Computed values

| crystal | space group | case | method | remark | theoretical lowest direct bandgap [eV] | measured |
|---|---|---|---|---|---|---|
| HRbS(0 1 0) slab | P2_1/m, monoclinic | 10.1 Å thick film | GW (G0W0 from r2SCAN) | doubtful | 5.962 | - |
| CaF6GaLi | P312, trigonal | - | r2SCAN+D3(BJ)-ATM+SOC | - | 7.813 | - |
| ordered CdSe0.5Te0.5(0 1 0) slab | Pmc2_1, orthorhombic | 7.7 Å thick film | HSE06 hybrid DFT | - | 1.780 | - |
| ordered Sc0.25In0.25Ga0.5N(0 1 0) slab | C2/m, monoclinic | 7.8 Å thick film | HSE06 hybrid DFT | - | 0.524 | - |
| BaMg2S3 | Immm | (010) surface, 12.9 Å film | HSE06 hybrid DFT | - | 2.789 | - |
| Lu2O2Se(11-20) slab | P-3m1, trigonal | 5.6 Å thick film | HSE06 hybrid DFT | - | 2.534 | - |
| AgAuBr4Cl2Cs2(1 0 0) slab | I4/mmm, tetragonal | 15.1 Å thick film | HSE06 hybrid DFT | - | 1.928 | - |
| O5Sc2Ti | Cmcm, orthorhombic | - | r2SCAN meta-GGA | - | 3.730 | - |
| ordered PtS1.5Se0.5 | C2/m, monoclinic | 2D sheet, layer count 2 | DFT-LDA | - | 1.407 | - |
| AlO3Sc | - | (010) surface slab, about 8 Å thick, orientation given in the ordered crystal's axes, with yttrium in place of the outermost scandium | HSE06 hybrid DFT | - | 4.654 | - |
| ordered Cs0.6Rb0.4I | - | (100) surface slab, approximately 8 Å thick, {211} in cubic notation | DFT (PBEsol) | - | 2.771 | - |
| Cu2MgSe3SiTe(0 1 0) slab | Cm, monoclinic | 4.1 Å thick film | HSE06 hybrid DFT | - | 2.616 | - |
| Cd2O4Sn | Pbam, orthorhombic | - | HISS | - | 3.073 | - |
| thortveitite-type Sc2Ge2O7 | C2/m | (110) surface, 5.1 Å film | r2SCAN meta-GGA | - | 4.522 | - |
| CaHI | P4/nmm, tetragonal | 2D sheet, 1 layer thick | rev-vdW-DF2 | - | 3.958 | - |
| ordered Mg0.2Cd0.2Zn0.6Te | Imm2, orthorhombic | - | HSEsol | - | 2.010 | - |
| InS | R-3m | - | r2SCAN+D3(BJ) | - | 1.180 | InS (β, orthorhombic): smallest direct gap 2.58 eV |
| MgO4Ru(0 0 1) slab | P2/c, monoclinic | 7.6 Å thick film | HSE03 | doubtful | 0.714 | - |
| ordered HgSe0.5Te0.5(1 0 0) slab | P-4m2, tetragonal | 15.7 Å thick film | HISS+SOC | - | 0.710 | - |
| Al2Ga2NP3(11-20) slab | P3m1, trigonal | 3.7 Å thick film | PBEsol+D3 | - | 2.416 | - |
| Ca3InN3(0001) slab | P6_3/m, hexagonal | 12.5 Å thick film | HISS+SOC | - | 2.304 | - |
| Ga2SnTe(1 1 0) slab | I-42d, tetragonal | 10.9 Å thick film | HISS+SOC | - | 1.113 | - |
| GaInAs2 | Pmc21 | (110) surface, 7.2 Å film | GW (G0W0 from r2SCAN) | - | 2.059 | Ga0.5In0.5As (alloy, F-43m): band gap 0.72 eV (polycrystal, 300 K, direct, n = 5e16 to 2.5e18 cm-3, photoconductivity) |
| CuHgInTe3(0 1 0) slab | Cm, monoclinic | 11.1 Å thick film | HSE06 hybrid DFT | - | 1.331 | - |